{"compound": "diamond cubic silicon", "system": "pair made of arsenic at a substitutional site and carbon at a substitutional site, charge -1, atom: C with 3 Si at 1.87 to 1.88 Å, part of the defect", "method": "r²SCAN ΔSCF", "remark": "such values missed their lab check; one k-point can split like atoms by about 0.3 eV", "C 1s core-level shift with respect to C_Si in the 0 charge state [eV]": -2.20, "initial-state component of the C 1s XPS chemical shift, referenced to carbon substituting for silicon in the 0 charge state [eV]": -1.92, "C 1s XPS shift due to final-state effects (referenced to carbon substituting for silicon in the 0 charge state) [eV]": -0.28}
{"compound": "HF-mediated Si–O bond scission in aqueous Si(OH)3-OZr(OH)3 (a molecular model of zirconium silicate)", "system": "3 additional explicit water molecules, 1 M etchant, associative mechanism", "method": "ωB97M-V/SMD//B3LYP-D4", "remark": "this method missed its lab check; the metal has fewer neighbors than in many solids, so may react far more easily than its film; the metal may hold too few waters; forms with a further bridge, which can be much lower, were left out", "maximum Gibbs energy rise from the reactants or any minimum to a later transition state at 25 °C [kJ/mol]": 64.8, "log10(k_Eyring/s⁻¹) per bond at 25 °C with 1 mol/L etchant": 1.4}
{"compound": "titanium adatom on the silicon-terminated (021) face of C49-phase TiSi2", "system": "bulk-truncated surface", "method": "DFT (PBEsol)", "remark": "the same calculation in r2SCAN missed its lab check on pure metals' adatoms; a lower path may exist; uses lower magnetic states in which it wasn't relaxed; another, rearranged cut of this plane is lower; this ideal face wouldn't be stable in equilibrium", "Em⊥, migration barrier perpendicular to the [100] direction [eV]": 1.87, "Q⊥ (E_f + Em) for diffusion perpendicular to [100], stoichiometric crystal at 300 °C [eV]": 3.19}
{"compound": "a-InGaZnO4 obtained at a quenching rate of 270 K ps⁻¹", "system": "O atom (bonded to 2 In and 1 Zn at 1.99 to 2.09 Å), quenched structure 7, no defects", "method": "HSE06 on r²SCAN geometries", "remark": "such values missed their lab check; a learned potential made the glass", "NQCC C_Q for ¹⁷O [MHz]": 6.31}
{"compound": "an isolated pair of neutral Ni and Ge atoms", "system": "lowest electronic state found, classical scattering by the repulsive part of the potential, by centre-of-mass energy", "method": "scalar-relativistic ωB97M-V", "remark": "not checked against measurements", "MTCS at 100 eV [Å²]": 3.56, "MTCS at 300 eV [Å²]": 2.27, "MTCS at 1000 eV [Å²]": 1.22, "MTCS at 3000 eV [Å²]": 0.616}
{"compound": "hexagonal TaN (tantalum nitride)", "space_group": "P-6m2", "system": "WC prototype, uniaxial deformation normal to the (11-20) plane, zero transverse strain", "method": "RPBE", "remark": "not checked against measurements", "ideal strength with lateral strains fixed at zero (first peak in true stress) [GPa]": 62.9, "engineering tensile strain at peak stress [%]": 27}
{"compound": "gaseous Ru(OC6H5)Cp", "method": "ωB97X-D3(BJ)", "electric dipole moment [D]": 2.66}
{"compound": "AlN(0001) with NH2 on three of every four top Al atoms and NH3 on the fourth, with adsorbed C2H4", "system": "adsorbed without dissociation, 1.00/nm²", "method": "r²SCAN+rVV10", "remark": "not checked against measurements; the slab has an unscreened polarization field", "energy of adsorption, negative when adsorption is favorable [eV]": -0.23}
{"compound": "monoclinic HfO2", "space_group": "P21/c", "system": "In on Hf's site, net spin 1 μB at charge 0 and 0 μB at charge -1", "method": "HSE06 hybrid DFT", "remark": "the same atoms are lower as another defect; the host also self-traps holes; such energies were too low in their lab check", "vertical photoionisation energy for hole release from charge state 0 [eV]": 2.09}
{"compound": "dissociation of adsorbed Ti(NH)I2 into adsorbed TiNI2 and H on the N/Ti-terminated TiN(100) surface", "method": "optB88-vdW//rev-vdW-DF2", "remark": "the same calculation in rev-vdW-DF2 missed its lab check", "energy barrier for the surface reaction from the adsorbed initial state [eV]": 1.29}
{"compound": "Mn adatom on a free-standing 1T-PtS2 monolayer containing a single top-layer S vacancy", "system": "as adsorbed, bottom-side approach", "method": "r²SCAN+rVV10", "remark": "this method missed its lab check", "height above the mid-plane of the sheet [Å]": -2.23}
{"compound": "Σ3 asymmetric tilt grain boundary in face-centred cubic silver that joins an (11-1) plane to an (-1-15) plane about the [1-10] tilt axis", "method": "r2SCAN meta-GGA", "remark": "this method missed its lab check; a lower structure may exist; may depend on the cell's size; the boundary is a wide layer", "grain-boundary energy γGB [J/m^2]": 0.433, "interfacial excess volume per unit area [Å]": 0.14}
{"compound": "gas-phase reaction Al(CH3)2Cp → Al(CH3) + cyclo[CH(CH3)CHCHCHCH]", "method": "ωB97M-V//PBE0-D3(BJ)", "remark": "this method missed its lab check on main-group barriers", "enthalpy of activation at 298 K for a single step [kJ/mol]": 312.3}
{"compound": "H-transfer step from adsorbed CH3CH(CH3)NCHCNC(CH2)CH3 to the Ni(111) surface, CH3CH(CH3)NCHCNC(CH2)CH3* → CH3CH(CH3)NCHCNC(CH2)CH2* + H*", "method": "harmonic transition-state theory on optB88-vdW//rev-vdW-DF2", "remark": "the same calculation in rev-vdW-DF2 missed its lab check on barriers", "log10 k_fwd (s⁻¹) at 200 °C": 7.8, "log10 k_fwd (s⁻¹) at 300 °C": 8.6, "log10 k_fwd (s⁻¹) at 400 °C": 9.3, "log10 of the reverse reaction rate per site in s⁻¹ at unit coverages and 300 °C": 7.2}
{"compound": "[Hf(NCS)(OH)3(H2O)2] dissolved in water", "system": "octahedral, singlet, ligand bound by 1 N; ligand, in any protonation state: thiocyanate", "method": "ωB97M-V/SMD//B3LYP-D4 with 12 explicit outer waters", "combined IAO charge of all outer-sphere H2O molecules [e]": 0.02}
{"compound": "gas-phase dissociation PH(NHMe)2 → P(NHMe)2 + H", "method": "r²SCAN-D4//ωB97X-D3(BJ)", "remark": "not checked against measurements", "ΔE_diss(0 K) [eV]": 3.13}
{"compound": "Al/Ni-terminated NiAl(110) with adsorbed AlH(CH2CHCH2)", "method": "rev-vdW-DF2", "minimum bond length from adsorbed-species aluminum to surface nickel [Å]": 2.33, "shortest bond from adsorbate Al to surface Al [Å]": 2.79, "minimum bond length from adsorbed-species hydrogen to surface nickel [Å]": 1.56, "longest intra-adsorbate C-C bond length [Å]": 1.48, "d(Al–C) in the adsorbate [Å]": 1.99, "d(Al–H) in the adsorbate [Å]": 1.86}
{"compound": "amorphous SiO2 with 4.1×10¹⁴ F atoms/cm²", "system": "ligand transfer F* + BCl3 → Cl* + BFCl2, which hands Cl to a top Si atom (originally bonded to 3 O and 1 F), surface area of 1.45 nm² per cell", "method": "transition-state theory on RPBE//r²SCAN+rVV10", "remark": "r2SCAN+rVV10 missed its lab check on barriers; one patch of a glass that a learned potential made", "log10 of the reaction rate per free site (s⁻¹) from the gas at 1 Torr and 150 °C": -20.2, "log10 of the reaction rate per free site (s⁻¹) from the gas at 1 Torr and 250 °C": -16.2, "log10 of the reaction rate per free site (s⁻¹) from the gas at 1 Torr and 350 °C": -13.4}
{"compound": "reaction CHC* → CH* + C* on Al/Sc-terminated Al3Sc(111) precovered with 13.8 Al per nm²", "system": "in-plane cell area 1.16 nm²", "method": "r²SCAN+rVV10//rev-vdW-DF2", "remark": "not checked against measurements", "energy of reaction with all species adsorbed separately [eV]": -1.10}
{"compound": "amorphous HfO2 between Ti3AlC(001) electrodes", "system": "model's 3 Ti atoms bonded to three Al, one C and one O in the electrode in a stack", "method": "PBEsol on r²SCAN geometries", "remark": "atoms' shifts narrowly missed their lab check; one small model of the interface; the stack's own moments are left out", "mean Ti 2p XPS binding-energy shift (initial-state approximation, referenced to the mean line position inside the electrode) [eV]": 0.42, "min. initial-state Ti 2p BE shift vs. the mean BE inside the electrode [eV]": 0.20, "maximum initial-state contribution to the Ti 2p binding-energy shift, measured from the mean line inside the electrode [eV]": 0.68}
{"compound": "cubic Mo-Al compound Mo3Al", "space_group": "Pm-3n", "system": "V_Al–F complex, fluorine absorbed from gaseous F2 at a site bordered by 5 Mo, counting the cost of creating the vacancy by moving one Al to its elemental phase", "method": "r2SCAN meta-GGA", "remark": "not checked against measurements", "solution energy without ZPE correction [eV]": 2.28, "E_sol (with ZPE) [eV]": 2.30}
{"compound": "amorphous gallium-zinc oxide (1:1 Ga:Zn)", "system": "H atom (neighbours Ga at 1.61 Å (which has 3 O), Zn at 1.68 Å (3 O); nearest O at 2.57 and 2.73 Å) at an O vacancy holding one H (charge 0; as H on metal; the missing O was bonded to 2 Ga and 1 Zn; nearest metals Ga at 1.6 Å, Ga at 2.0 Å, Zn at 2.2 Å, Ga at 3.3 Å and Ga at 3.5 Å)", "method": "LAK on r²SCAN geometries", "remark": "not checked against measurements; a learned potential made the glass; it may ionize in a larger cell; this form is never the stable one in HSE06", "¹H isotropic hyperfine coupling constant [MHz]": 78.2, "smallest-magnitude principal value of the ¹H hyperfine tensor [MHz]": 71.1, "second-strongest principal hyperfine coupling to the hydrogen-1 nucleus [MHz]": 71.6, "largest-magnitude principal value of the ¹H hyperfine tensor [MHz]": 92.0}
{"compound": "H atom adsorbed on Ru(0001) at an O precoverage of 12.6 nm⁻²", "system": "in-plane cell area 1.59 nm²", "method": "r²SCAN+rVV10//rev-vdW-DF2", "remark": "the same calculation in rev-vdW-DF2 missed its lab check on clean surfaces", "energy of formation from H2(g) [eV]": -0.24}
{"compound": "amorphous In2O3", "system": "In atom (with a share of the trapped electrons; neighbours O at 2.08, 2.13, 2.17 and 2.59 Å; nearest metal In at 2.89 Å; 1.43 Å from the defect) at an O vacancy holding one H (charge -1; as H on metal; the missing O was bonded to 3 In; nearest metals In at 1.4 Å, In at 1.9 Å, In at 2.3 Å, In at 3.1 Å and In at 3.8 Å)", "method": "r2SCAN meta-GGA", "remark": "such values missed their lab check, which had only other elements; a learned potential made the glass; metals trap two of the electrons, and in HSE06 such forms are almost never as stable as charge +1", "¹¹⁵In quadrupolar coupling constant C_Q [MHz]": 245, "asymmetry parameter of the nuclear quadrupole interaction": 0.68}